Compound; Symmetry; Method; Result
C14H16N2O4; Pc; r²SCAN with spin–orbit coupling; "spin-orbit-induced spin splitting in the valence band 0.00 meV; energy separation of the spin-split conduction bands 0.00 meV"
BaSn3S4; Cmcm; r²SCAN with spin–orbit coupling; "spin-orbit-induced spin splitting in the valence band 0.00 meV; valence-band spin-splitting constant 0.00 eV Å; energy separation of the spin-split conduction bands 0.00 meV; coefficient α of the linear-in-k spin splitting in the conduction band 0.00 eV Å"
KAg2Cd2F7; Imm2; r²SCAN with spin–orbit coupling; "spin-orbit-induced spin splitting in the valence band 0.00 meV; energy separation of the spin-split conduction bands 0.00 meV"
C9H13NOS2; P21/m; r²SCAN with spin–orbit coupling; "spin-orbit-induced spin splitting in the valence band 0.00 meV; valence-band spin-splitting constant 0.00 eV Å; energy separation of the spin-split conduction bands 0.00 meV; coefficient α of the linear-in-k spin splitting in the conduction band 0.00 eV Å"
C10H10AuCl5N2; Ibam; r²SCAN with spin–orbit coupling; "spin-orbit-induced spin splitting in the valence band 0.00 meV; valence-band spin-splitting constant 0.00 eV Å; energy separation of the spin-split conduction bands 0.00 meV; coefficient α of the linear-in-k spin splitting in the conduction band 0.00 eV Å"
C10H20N2O6; P21/c; r²SCAN with spin–orbit coupling; "spin-orbit-induced spin splitting in the valence band 0.00 meV; valence-band spin-splitting constant 0.00 eV Å; energy separation of the spin-split conduction bands 0.00 meV; coefficient α of the linear-in-k spin splitting in the conduction band 0.00 eV Å"
Rb6I2BrCl3; C2/m; r²SCAN with spin–orbit coupling; "spin-orbit-induced spin splitting in the valence band 0.00 meV; valence-band spin-splitting constant 0.00 eV Å; energy separation of the spin-split conduction bands 0.00 meV; coefficient α of the linear-in-k spin splitting in the conduction band 0.00 eV Å"
YCuSnSe2S; Cmcm; r²SCAN with spin–orbit coupling; "spin-orbit-induced spin splitting in the valence band 0.00 meV; valence-band spin-splitting constant 0.00 eV Å; energy separation of the spin-split conduction bands 0.00 meV; coefficient α of the linear-in-k spin splitting in the conduction band 0.00 eV Å"
TaPtAl; F-43m; r²SCAN with spin–orbit coupling; "spin-orbit-induced spin splitting in the valence band 370 meV; energy separation of the spin-split conduction bands 7 meV; coefficient α of the linear-in-k spin splitting in the conduction band 0.37 eV Å"
CaPdO3; Cmcm; r²SCAN with spin–orbit coupling; "spin-orbit-induced spin splitting in the valence band 0.00 meV; valence-band spin-splitting constant 0.00 eV Å; energy separation of the spin-split conduction bands 0.00 meV; coefficient α of the linear-in-k spin splitting in the conduction band 0.00 eV Å"
bismuth(III) carbonate (Bi2(CO3)3); I213; r²SCAN with spin–orbit coupling; "spin-orbit-induced spin splitting in the valence band 0.00 meV; valence-band spin-splitting constant 0.05 eV Å; energy separation of the spin-split conduction bands 160 meV"
As2Te2Se; R-3m; r²SCAN with spin–orbit coupling; "spin-orbit-induced spin splitting in the valence band 0.00 meV; valence-band spin-splitting constant 0.00 eV Å; energy separation of the spin-split conduction bands 0.00 meV; coefficient α of the linear-in-k spin splitting in the conduction band 0.00 eV Å"
RbNaInBr3; P21/m; r²SCAN with spin–orbit coupling; "spin-orbit-induced spin splitting in the valence band 0.00 meV; valence-band spin-splitting constant 0.00 eV Å; energy separation of the spin-split conduction bands 0.00 meV; coefficient α of the linear-in-k spin splitting in the conduction band 0.00 eV Å"
RbNaCeO3; P21/m; r²SCAN with spin–orbit coupling; "spin-orbit-induced spin splitting in the valence band 0.00 meV; valence-band spin-splitting constant 0.00 eV Å; energy separation of the spin-split conduction bands 0.00 meV; coefficient α of the linear-in-k spin splitting in the conduction band 0.00 eV Å"
Rb3AcSb2O6; P-3m1; r²SCAN with spin–orbit coupling; "spin-orbit-induced spin splitting in the valence band 0.00 meV; valence-band spin-splitting constant 0.00 eV Å; energy separation of the spin-split conduction bands 0.00 meV; coefficient α of the linear-in-k spin splitting in the conduction band 0.00 eV Å"
Cs3Rb2KF6; C2/m; r²SCAN with spin–orbit coupling; "spin-orbit-induced spin splitting in the valence band 0.00 meV; valence-band spin-splitting constant 0.00 eV Å; energy separation of the spin-split conduction bands 0.00 meV; coefficient α of the linear-in-k spin splitting in the conduction band 0.00 eV Å"
C3H3O2N4I; P-1; r²SCAN with spin–orbit coupling; "spin-orbit-induced spin splitting in the valence band 0.00 meV; valence-band spin-splitting constant 0.00 eV Å; energy separation of the spin-split conduction bands 0.00 meV; coefficient α of the linear-in-k spin splitting in the conduction band 0.00 eV Å"
Cs2HgSiTe4; I-42m; r²SCAN with spin–orbit coupling; "spin-orbit-induced spin splitting in the valence band 0.00 meV; energy separation of the spin-split conduction bands 0.00 meV; coefficient α of the linear-in-k spin splitting in the conduction band 0.10 eV Å"
C16H12FIO2S; P-1; r²SCAN with spin–orbit coupling; "spin-orbit-induced spin splitting in the valence band 0.00 meV; valence-band spin-splitting constant 0.00 eV Å; energy separation of the spin-split conduction bands 0.00 meV; coefficient α of the linear-in-k spin splitting in the conduction band 0.00 eV Å"
AgWSbO6; P-31c; r²SCAN with spin–orbit coupling; "spin-orbit-induced spin splitting in the valence band 0.00 meV; valence-band spin-splitting constant 0.00 eV Å; energy separation of the spin-split conduction bands 0.00 meV; coefficient α of the linear-in-k spin splitting in the conduction band 0.00 eV Å"
C11H9N3O4; P21/m; r²SCAN with spin–orbit coupling; "spin-orbit-induced spin splitting in the valence band 0.00 meV; valence-band spin-splitting constant 0.00 eV Å; energy separation of the spin-split conduction bands 0.00 meV; coefficient α of the linear-in-k spin splitting in the conduction band 0.00 eV Å"
Ag3(NO3)2(N3); Cmc21; r²SCAN with spin–orbit coupling; "spin-orbit-induced spin splitting in the valence band 4 meV; valence-band spin-splitting constant 0.05 eV Å; energy separation of the spin-split conduction bands 1 meV"
Ba2SiTe2Se2; P21/m; r²SCAN with spin–orbit coupling; "spin-orbit-induced spin splitting in the valence band 0.00 meV; valence-band spin-splitting constant 0.00 eV Å; energy separation of the spin-split conduction bands 0.00 meV; coefficient α of the linear-in-k spin splitting in the conduction band 0.00 eV Å"
Rb2NaP; P63/mmc; r²SCAN with spin–orbit coupling; "spin-orbit-induced spin splitting in the valence band 0.00 meV; valence-band spin-splitting constant 0.00 eV Å; energy separation of the spin-split conduction bands 0.00 meV; coefficient α of the linear-in-k spin splitting in the conduction band 0.00 eV Å"